PBEsol run on CdHgPb6Se2Te6 (#44) finished: energy of mixing from Pb3HgSeTe3 and Pb3CdSeTe3 in the Amm2 structure = 0.203 meV/atom